First-principles data

| compound | space group | case | method | remark | result |
|---|---|---|---|---|---|
| amorphous Ga-Zn-O with Ga:Zn = 5:1 | - | O atom (bonded to 3 Ga; 3.48 Å from the defect) at an O vacancy holding two H (charge +2; as one H on metal and a hydroxyl; the missing O was bonded to 3 Ga; nearest metals Ga at 1.8 Å, Ga at 1.9 Å, Ga at 2.2 Å, Ga at 3.4 Å and Ga at 3.7 Å) | r2SCAN | not checked against measurements; a learned potential made the glass; without the cell's charged background, about 0.2 eV higher per unit of positive charge; with the core hole its sign may differ | O 1s binding energy shift without final-state effects, relative to the O average in the defect-free film -0.29 eV; initial-state O 1s core-level binding energy shift relative to the same atom in the defect-free structure 0.21 eV |
| the gas-phase reaction TeH(OEt) → TeH2 + MeCHO | - | - | transition-state theory on CCSD(T)//PBE0-D3(BJ) | not checked against measurements | log10 k$_{uni}$ (s⁻¹) in the high-pressure limit at 200 °C -15.2; log10 k$_{uni}$ (s⁻¹) in the high-pressure limit at 300 °C -10.2; log10 k$_{uni}$ (s⁻¹) in the high-pressure limit at 400 °C -6.7 |
| β-Ga$_2$O$_3$ (space group C2/m) doped with 6.3×10²⁰ cm⁻³ Sb substituting for 1.67% of the Ga | - | neutral dopants periodically arranged on C$_s$ sites with 6-fold oxygen coordination, undoped lattice constants from r2SCAN, SOC omitted | LAK on r2SCAN geometries | not checked against measurements; another form is close in energy, and other methods may prefer it | calculated mean in-gap impurity-band position ⟨E$_{IB}$⟩ − E$_{VBM}$ 2.40 eV; calculated energy of the in-gap impurity band bottom with respect to the valence band edge 2.29 eV; calculated E$_{max}$(in-gap impurity band) − E$_v$ 2.42 eV; electron occupancy of the impurity band in the bandgap 100 %; projection of the in-gap impurity band onto the Sb atom 35 %; contribution of the atoms neighboring Sb to the in-gap impurity band 50 % |
| antipolar orthorhombic (Pbca) HfO$_2$ co-doped with 6.25 cat.% Al and 6.25 cat.% Nb | - | 0 GPa, Hf$_{28}$Al$_2$Nb$_2$O$_{64}$ quasirandom supercell, single configuration | r2SCAN+rVV10 | - | effective coordination number of Al 5.3; mean bond distance of Al to its bonded neighbours 1.970 Å; effective coordination number of Hf 6.8; mean bond distance of Hf to its bonded neighbours 2.130 Å; effective coordination number of Nb 6.6; mean bond distance of Nb to its bonded neighbours 2.045 Å |
| tantalum monocarbide (TaC) | No. 225 | vacancy-mediated migration of Mo, occupying the Ta lattice site, associated with a missing Ta atom | r2SCAN | not checked against measurements | binding energy of the solute–vacancy pair (positive values mean binding) 0.14 eV |
| second intermediate in the aqueous cleavage of the Si-N bond of Si(NH2)2(OH)-NHSiH3 (a cluster model of silicon nitride) by H2O2 (keeping its O-O bond) | - | 3 further explicit waters, etchant at 1 mol/L, associative path; at this point: adduct | B3LYP-D4/C-PCM | - | Si–N distance to the leaving group 1.946 Å |
| magnesium-doped HfO$_2$ in the polar Pca2_1 phase, Mg on 3.12% of cation sites with compensating V_O on 1.56% of O sites | - | film orientation (111), biaxial strain -1%, one Hf$_{31}$MgO$_{63}$ SQS, switching path: uniform, polar ↔ spacer layer swap | PBEsol | not checked against measurements | ΔE between final and initial polarization states, E$_{final}$ − E$_{initial}$, with dopants kept on their original sites 22.5 meV per formula unit; P$_s$ along c (ΔP/2) 53.1 μC/cm2 |
| gaseous TiMeCl2⁻ | - | triplet, anion of: dichloro(methyl)titanium | B2GP-PLYP-D3(BJ)//ωB97X-D3(BJ) | the singlet is spin-contaminated, so the true gap is probably about twice this | electronic energy of the singlet state with respect to the triplet state 0.29 eV |
| tantalum metal (Ta) | No. 229 | under (110)[001] shear, all other stress components relaxed | r2SCAN | past the first instability in r2SCAN | relative volume change at 17.5% shear strain 1.0 %; relative volume change at 21% shear strain 1.5 %; relative volume change at 24.5% shear strain 2.1 %; relative volume change at 28% shear strain 2.8 %; relative volume change at 31.5% shear strain 3.9 %; relative volume change at 35% shear strain 4.6 % |
| silanol-terminated SiO$_2$(101) in the α-cristobalite structure, α$_{OH}$ = 4.9 OH/nm² (single silanols only) | - | reaction O-H* + Si(nPr)(OMe)3 → O-Si(nPr)(OMe)2* + MeOH (first ligand exchange), 1.63 nm² supercell | transition-state theory on rev-vdW-DF2//r2SCAN+rVV10 | r2SCAN+rVV10 missed its lab check on barriers; a higher saddle may lie on the way | log10 of the rate constant in s⁻¹ from the adsorbed state at 100 °C 0.9; log10 of the rate constant in s⁻¹ from the adsorbed state at 200 °C 3.2; log10 of the rate constant in s⁻¹ from the adsorbed state at 300 °C 4.8; log10 of the rate constant in s⁻¹ from the adsorbed state at 400 °C 5.8 |
| clean Cu(111) | - | Ru atom (in C8H8O2Ru; bonded to 6 C, and to 3 Cu of the surface) of reacted tricarbonyl(1,3-cyclohexadiene)ruthenium (split into C8H8O2Ru (on Cu) and CO (on Cu)), θ = 1.14 nm⁻² | r2SCAN ΔSCF on r2SCAN+rVV10 geometries | its lab check passed, but had no case like this; its calibration, in a metal, may not carry over; other products may be lower; less sure for a transition metal in a compound | BE(Ru 3d5/2) relative to the Fermi edge with single-line experimental calibration 280.50 eV |
| gaseous ZrCl2(NEtMe) | - | name: dichloro(ethylmethylamido)zirconium | binary-encounter-Bethe (BEB) theory on Hartree-Fock orbitals with an ωB97M-V threshold | not checked against measurements; Hartree-Fock's electronic state may differ from DFT's | Maxwellian EII rate coefficient at kT_e = 2 eV 7.8e-16 m³/s; Maxwellian EII rate coefficient at kT_e = 3 eV 4.9e-15 m³/s; Maxwellian EII rate coefficient at kT_e = 5 eV 2.9e-14 m³/s; Maxwellian EII rate coefficient at kT_e = 10 eV 1.4e-13 m³/s |